Simulation summary

SrCa2O3 [P-3m1], F on O's site, site 1b at 0 0 0.5 by r2SCAN with HSE06 band edges -> donor level (+1/0) above E_v 4.97 eV, donor ionization energy (+1/0) 0.03 eV
ZnBeTe2 [Pmn2_1], Li-for-Be substitution by r2SCAN+rVV10 with HSE06 band edges -> acceptor ionization energy (0/-1) 0.06 eV, acceptor level (0/-1) below E_c 2.56 eV